DFT results

HSE06 + one-dimensional multiphonon theory gives Ta on Hf's site next to interstitial H in HfZrO4 in Pc (net spin 1 μB at charge +1 and 0 μB at charge 0, in a metastable form at charge +1) (remark: one charge is never the lowest (negative U); a lower electronic state was found; one vibration describes it poorly; other routes probably dominate; near or past the s-wave limit, so it only shows fast capture; such values missed their lab check badly, and real capture can be far faster) a direct multiphonon capture cross-section at 450 K (electron capture at charge +1) of 9.1e-15 cm². HSE06 + one-dimensional multiphonon theory gives the P_N–Ca_Ga pair in wurtzite GaN (total magnetic moment 0 μB for q = +1 and 1 μB for q = 0, metastable configuration at q = +1) (remark: it has rearranged away from the named sites; the carrier changes its orbital on the way; one vibration describes it poorly; from an extrapolated curve; other routes probably dominate; such values missed their lab check badly, and real capture can be far faster) a direct multiphonon capture cross-section at 450 K (hole capture at charge 0) of 1.6e-19 cm², a direct multiphonon capture coefficient at 300 K (hole capture at charge 0) of 3.9e-14 cm³/s and an activation energy of the capture cross-section near 300 K (hole capture at charge 0) of 0.29 eV.